1. Sc4TiSb5, (001)-oriented slab, roughly 14 Å in thickness, a {100} face of the cubic parent, outermost scandium substituted with yttrium: HSE06 WF 3.9 eV
2. In5S7 (C2/m), neutral S vacancy (site 1 of 4), 36-atom cell, S-rich: r2SCAN defect formation energy 2.1 eV